| crystal | space group | system | method | remark | result |
|---|---|---|---|---|---|
| Nb4HfC2N3 | R3m | - | DFT-PBEsol | - | enthalpy of formation -1.13 eV atom⁻¹ |
| SnHfSrBaO6 | I-4 | - | SevenNet-l3i5 (machine-learned potential) | - | V/N 14.3 Å³/atom |
| D019 SnFe3 | - | no spin | revPBE | doubtful: it includes the strain energy of another functional's geometry | total energy with respect to the ferromagnetically initialised solution 524.0 meV per Fe atom |
| YSiGeNbS8 | I-4m2 | -3% biaxial strain in the (001) plane, other dimensions held | DFT-PBE | - | total energy per atom referenced to zero strain 20.50 meV atom⁻¹; avg. in-plane stress (+ = tension) -5.350 GPa |
| ordered LuGa0.5Al0.5O3 | C2/m | - | revTPSS | doubtful: it includes the strain energy of another functional's geometry | enthalpy of formation -3.00 eV atom⁻¹ |
| strontium magnesium nitride SrMg2N2 | P4mm | -1% uniaxial strain along [100] | AM05 | - | conduction-band effective mass 0.22 m0 |
| Ta2GaAl | Pmmm | - | DFT (LDA) | - | N(E) within ~0.2 eV of E_F 0.394 states/eV per atom; Fermi-surface average of v_F 5.635 10⁵ m/s |
| BaSnZr2O6 | Pmm2 | - | DFT-PBE | - | V/N 15.1 Å³/atom |
| Ta2Hf3S6Se4 | P3m1 | +2.4% biaxial strain in the (0001) plane, other dimensions held | DFT (LDA) | - | N(E) within ~0.4 eV of E_F 0.291 states/eV per atom |
| GeSi2 | C2/m | +3% biaxial strain in the (001) plane | PW91 | - | total energy per atom referenced to zero strain 19.00 meV atom⁻¹; avg. in-plane stress (+ = tension) 4.488 GPa |
| NiPt3Ge2Si2 | Pm | -2.4% uniaxial strain along [001] | PET-OMat-S (machine-learned potential) | - | V/N 15.2 Å³/atom |
| VSiC2 | P3m1 | +1.6% biaxial strain in the (0001) plane, other dimensions held | DFT-PBEsol | doubtful | total energy per atom referenced to zero strain 8.277 meV atom⁻¹ |
| hafnium niobium germanide HfNbGe4 | F222 | - | PET-MAD-S 1.6 (machine-learned potential) | - | enthalpy of formation -0.38 eV atom⁻¹ |
| sodium chromium oxide Na2CrO4 | Cmcm | - | DFT-r2SCAN | doubtful | conduction-band effective mass 3.33 m0 |
| ScAlO3 | R-3c | at 20 GPa | PBEsol0 | - | calculated band-gap energy 6.68 eV |
| Ga4TeSeS2 | P3m1 | - | PBE+D3(BJ) | - | cell parameter a 3.771 Å; c-axis length 15.76 Å; D_calc 4.704 g/cc; average nearest-neighbor distance 2.443 Å |